We ran PBEsol ΔSCF on r2SCAN+rVV10 geometries on a C atom (in C12H31AlN3; bonded to 3 H and C; 1.8 Å above the adsorbate-free surface's top heavy atom; one of 3 alike) of reacted Al(NEt2)3 (turned into C12H31AlN3 (with H from the slab, on O)) on hydroxylated α-cristobalite SiO2(101) (single silanols, 4.9 OH/nm²) (surface coverage 0.61 nm⁻²) (remark: not checked against measurements; other products may be lower) and found that its core-level C 1s binding-energy shift (relative to C bonded to 3 H and C in gaseous Al(NEt2)3) is 0.40 eV.
When a C atom (bonded to 2 C and N) of intact adsorbed aniline on amorphous HfO2 with 6.7 OH per nm² (coverage 0.84 per nm²) is calculated with PBEsol ΔSCF on r2SCAN+rVV10 geometries (remark: not checked against measurements; one small patch, and a learned potential made the glass), the binding-energy shift ΔEb of the C 1s photoemission peak from that of C bound to N and 2 C in gaseous benzenamine is -0.86 eV.
When a C atom (in C5H6F3O2; bonded to H and 2 C) of reacted trifluoroacetylacetone (enol) (turned into C5H6F3O2 (with H from the slab, on Si)) on hydrogen-passivated Si(100)-2×1 surface with a single H on every dimer atom (surface coverage 0.85 nm⁻²) is calculated with PBEsol ΔSCF on r2SCAN+rVV10 geometries (remark: not checked against measurements; other products may be lower), the core-level C 1s binding-energy shift (relative to C bonded to H and 2 C in gaseous Htfac) is -2.05 eV.
We ran RPBE ΔSCF on r2SCAN+rVV10 geometries on a C atom (bonded to 2 H and 2 C; one of 2 alike) of intact adsorbed BuNH2 on clean (100) surface of TiN (surface coverage 0.86 nm⁻²) (remark: not checked against measurements; the hole is probably overscreened in this small cell) and found that its core-level C 1s binding-energy shift (relative to C bonded to 2 H and 2 C in gaseous BuNH2, 1.52 and 1.52 Å from its heavy neighbours, after adding the adsorbate-free surface's work function) is -1.48 eV.
We ran RPBE ΔSCF on r2SCAN+rVV10 geometries on a C atom (in C4HF6; bonded to 2 F and C) of reacted hexafluorobutadiene (turned into C4HF6 (with H from the slab, on Ru)) on H/Ru(0001) (1 ML, fcc hollow) (surface coverage 0.99 nm⁻²) (remark: not checked against measurements; other products may be lower) and found that its chemical shift of the carbon 1s binding energy relative to C with 2 F and one C as neighbours in C4F6 vapour after adding the work function of the surface without adsorbate is -2.81 eV.
We ran PBEsol ΔSCF on r2SCAN+rVV10 geometries on a C atom (in CH3; bonded to 3 H, and to 3 W of the surface) of the adsorbed product of the step AlMe3 → AlMe2* + Me* on uncovered (110) face of tungsten (surface coverage 0.88 nm⁻²) (remark: not checked against measurements; the product may have lower forms) and found that its shift in C 1s binding energy from that of C bonded to 3 H and Al in gaseous trimethylaluminum (TMA), after adding the surface's pre-adsorption work function is 0.00 eV.
We ran r2SCAN ΔSCF on r2SCAN+rVV10 geometries on a C atom (bonded to 2 C and O) of intact adsorbed hexafluoroacetylacetone (enol) on Mo(110)-(2×1) with 0.5 ML of O in threefold hollow sites (surface coverage 0.89 nm⁻²) (remark: not checked against measurements; at best metastable, as a reacted form is lower) and found that its core-level C 1s binding-energy shift (relative to C bonded to O and 2 C in gaseous Hhfac, 1.23, 1.43 and 1.54 Å from its heavy neighbours, after adding the adsorbate-free surface's work function) is -3.44 eV, its initial-state part of the C 1s shift (relative to C bonded to O and 2 C in gaseous Hhfac, 1.23, 1.43 and 1.54 Å from its heavy neighbours, after adding the adsorbate-free surface's work function) is -0.64 eV and its final-state (screening) part of the C 1s shift (relative to C bonded to O and 2 C in gaseous Hhfac, 1.23, 1.43 and 1.54 Å from its heavy neighbours, after adding the adsorbate-free surface's work function) is -2.80 eV.
When a C atom (bonded to 3 H and Si; one of 3 alike) of intact adsorbed SiMe3(OMe) on amorphous Al2O3 with 7.2 OH per nm² (coverage 0.90 per nm²) is calculated with r2SCAN ΔSCF on r2SCAN+rVV10 geometries (remark: not checked against measurements; one small patch, and a learned potential made the glass; the surface is metastable, as it has a lower form), the core-level C 1s binding-energy shift (relative to C bonded to 3 H and Si in gaseous SiMe3(OMe)) is 0.03 eV, the initial-state part of the C 1s shift (relative to C bonded to 3 H and Si in gaseous SiMe3(OMe)) is 0.77 eV and the final-state (screening) part of the C 1s shift (relative to C bonded to 3 H and Si in gaseous SiMe3(OMe)) is -0.74 eV.